Task: estimate the GGA-PBEsol result for a (10-10)-oriented hexagonal Na2Pt surface (P63/mmc, No. 194) (12.7 Å film) (remark: doubtful).
Answer: specific surface energy 0.4 J m⁻²

Task: estimate the GGA-PBEsol result for a freestanding sheet of ZrNCl.
Answer: a-axis lattice constant 3.591 Å and height difference Δz between the highest and lowest atoms 6.178 Å

Q: What does EAM (force field) give for monoclinic CoNiAl2 (P21, No. 4)?
A: The compression modulus is 176 GPa.

Q: What does RPBE give for a (110)-oriented zinc-blende AlSb surface (13.1 Å film)?
A: The IP is 4.8 eV.
As measured, the (110) surface of AlSb (F-43m) has an ionisation energy of 5.15 eV (single crystal, (110) face, photoelectric threshold).

Q: What does LDA give for Ge_Ga (site 3 of 3) in monoclinic Mg2ScGa3O8 (Cm, No. 8) (1 in 6) (remark: doubtful: it includes the strain energy of another functional's geometry)?
A: The ΔE_sub is 2.0 eV.

Q: What does GGA-PBEsol give for rhombohedral MgZn2O3 (R3, No. 146)?
A: The formation energy per atom is -1.9 eV/atom.

Q: What does GGA-PBE give for a (110) film of CoAl (about 8 Å thick, with B for the outermost Al)?
A: The total magnetic moment per atom is 0.3 μB per atom.

Task: estimate the WC result for monoclinic ordered Sn0.75Ge0.25Te0.25Se0.75 (Cm, No. 8) (remark: doubtful: it includes the strain energy of another functional's geometry).
Answer: formation energy referenced to the R3m phases of Sn3GeTe4 and Sn3GeSe4 15.80 meV per atom

Q: What does PW91 give for a (110)-oriented tetragonal InLiO surface (P4/mmm, No. 123) (8.6 Å film)?
A: The density of states N(E) averaged over approximately E_F ± 0.2 eV is 0.163 states/eV per atom.

Task: estimate the GGA-PBE result for the (110) surface of RuFe2Ni (P4/mmm) (4.2 Å film).
Answer: total magnetic moment per atom 1.9 μB per atom

Q: What does MACE-MPA-0 (machine-learned potential) give for Pb_Ga in monoclinic In3AlGa2P3As3 (Cm, No. 8) (1 in 8)?
A: The ΔE_sub is 1.0 eV.

Q: What does GGA-PBE give for neutral v_I in tetragonal Li2HgI4 (P-42m, No. 111) (28-atom cell)?
A: The average outward displacement of the defect's nearest neighbors is 0.572 Å and the largest displacement of a host atom is 0.753 Å.

Q: What does LDA give for a film with its surfaces parallel to the (001) planes of NaHg (about 8 Å thick, with Pb for the outermost Hg)?
A: The density of states N(E) averaged over approximately E_F ± 0.2 eV is 0.405 states/eV per atom.

Q: What does GGA-PBE give for a (11-20)-oriented trigonal WSiC2 surface (P3m1, No. 156) (7.7 Å film) (remark: doubtful: it includes the strain energy of another functional's geometry)?
A: The specific surface energy is 2.1 J m⁻².

Task: estimate the PBE0@PBE result for a (10-10)-oriented wurtzite CdTe surface (P63mc, No. 186) (4.0 Å film).
Answer: EA 3.1 eV
In the lab, CdTe (F-43m) shows an electron affinity of 4.28 eV (p-type).

Q: What does optB88-vdW give for a (110)-oriented Heusler TiRu2Al surface (Fm-3m, No. 225) (4.3 Å film) (remark: doubtful: it includes the strain energy of another functional's geometry)?
A: The specific surface energy is 2.6 J m⁻².